Relaxed structures from a DFT study of the reaction O-InCl2* + H2O → O-InCl(OH)* + HCl (co-reactant's ligand exchange; following O-H* + InCl3 → O-InCl2* + HCl; the grafted In is bonded to one O and one OH of the surface) on hydroxylated bixbyite In2O3(111), with 3.4 bridging OH per nm²

They can include metastable forms and reference structures, such as a clean host or a free molecule. Learned potentials proposed many of the starting structures, and made any amorphous part.

A slab (ClH12In49O79), relaxed in r2SCAN+rVV10 with the first 49 atoms held:
141
Lattice="14.3236 0 0 -7.1618 12.4046 0 0 0 27.5" pbc="T T F"
H 4.276 0.312 6.001
H 11.913 3.546 6
H 5.291 8.563 6
H 0.086 6.326 6.257
H -1.729 9.163 6.256
H 1.632 9.319 6.257
O 4.125 0.157 6.938
O 12.12 3.493 6.937
O 5.232 8.755 6.94
O -0.043 6.332 7.211
O 1.694 9.202 7.21
O -1.659 9.272 7.21
O 3.449 5.996 7.622
O -3.696 6.416 7.621
O 0.241 12.394 7.621
O 8.838 3.029 7.812
O 5.363 3.233 7.812
O 7.277 6.14 7.812
O 10.528 0.13 7.859
O 2.008 3.218 7.858
O 8.942 9.052 7.859
In -1.904 5.331 8.169
In 3.492 8.091 8.17
In -1.595 11.385 8.169
In 3.666 1.933 8.328
In 7.031 1.986 8.265
In 10.812 2.209 8.328
In 9.084 5.096 8.264
In 5.364 5.319 8.264
In 7 8.26 8.328
In -0.003 8.269 8.389
In 1.7 5.216 8.525
In -3.497 8.32 8.525
In 1.79 11.269 8.525
In 0.347 2.245 8.673
In -5.394 10.978 8.673
In 5.04 11.583 8.672
O 1.87 0.644 8.817
O 12.826 1.298 8.816
O 6.782 10.46 8.818
O -0.257 4.351 9.133
O 3.517 10.007 9.134
O -3.268 10.448 9.133
O 5.279 0.783 9.196
O 11.002 4.181 9.196
O 5.198 7.437 9.195
O -1.653 7.294 9.305
O 1.667 7.327 9.305
O -0.021 10.185 9.306
O 7.324 2.227 10.339
O 5.445 4.941 10.329
O 8.725 5.186 10.339
O 10.541 1.833 10.549
O 3.475 2.354 10.521
O 7.449 8.205 10.523
O 1.942 4.887 10.684
O -3.901 8.275 10.693
O 1.955 11.654 10.71
O 0.299 2.028 10.836
O -5.55 11.138 10.831
O 5.259 11.647 10.841
In 12.551 1.356 11.144
In 2.055 0.871 11.162
In 5.388 1.312 11.186
In 10.503 4.033 11.214
In 5.565 7.076 11.212
In 6.894 10.18 11.165
In 0.003 4.147 11.309
In -3.577 10.335 11.312
In 3.576 10.335 11.318
In 7.157 4.12 11.363
In 0.264 10.482 11.442
In 8.768 1.184 11.534
In 3.81 4.229 11.47
In 1.782 6.929 11.451
In 8.905 6.977 11.465
In -2.061 7.387 11.459
O -0.29 6.26 11.769
O 1.862 9.035 11.777
O -1.592 9.539 11.791
O -1.922 3.397 11.935
O -3.26 12.388 11.948
O 5.189 9.047 11.959
O 6.855 0.056 12.086
O 10.839 5.917 12.133
O 3.759 6.432 12.129
O 5.594 3.042 12.386
O 8.883 3.254 12.389
O 6.999 6.02 12.371
O 1.643 0.981 13.287
O 12.673 0.955 13.259
O 7.251 10.459 13.263
O 0.279 3.97 13.474
O 3.303 4.081 13.47
O 9.032 7.468 13.466
O -3.88 10.188 13.474
O 3.555 10.678 13.484
O 9.052 0.731 13.653
O 1.485 7.002 13.798
O -1.858 7.621 13.788
In 2.097 9.092 13.943
O 0.365 10.266 13.908
In -0.338 6.04 13.957
In -1.794 9.675 13.972
In -1.65 3.073 14.112
In 5.383 9.448 14.136
In -3.74 12.342 14.109
In 7.109 0.08 14.204
In 7.169 12.381 14.204
In 3.49 6.074 14.334
In 10.656 6.338 14.333
In 10.968 0.197 14.382
In 7.276 6.292 14.449
In 1.864 2.931 14.491
In 8.936 2.961 14.471
In 5.178 3.198 14.454
In 8.754 9.289 14.457
O -1.993 5.072 14.78
O 3.784 8.164 14.758
O -1.859 11.609 14.784
O 7.001 2.135 14.887
O 10.887 2.321 14.932
O 8.943 5.043 14.884
O 5.454 5.254 14.882
O 3.655 1.84 15.034
O 6.923 8.292 15.03
O 0.002 1.944 15.349
O 5.579 11.354 15.289
O -5.467 11.412 15.389
O 2.168 4.805 15.684
O -4.076 8.135 15.675
H -0.176 1.736 16.297
H -5.474 11.582 16.339
O 3.284 12.338 16.526
H 2.253 4.822 16.642
H -4.161 8.028 16.627
H 10.257 0.838 16.806
In 5.134 11.645 17.268
O 13.602 0.756 17.652
H -0.517 0.9 18.58
Cl 4.963 9.977 18.873
